## GeHfO4 (P21/c, no. 14)
GGA-PBE results
mean distance between the hafnium site and the 6 closest atoms: 2.083 angstrom

## ordered CuGa0.5Al0.5O2 (P-3m1, no. 164)
GGA-PBEsol results
elastic tensor component C33: 538.9 GPa
elastic tensor component C44: 33.48 GPa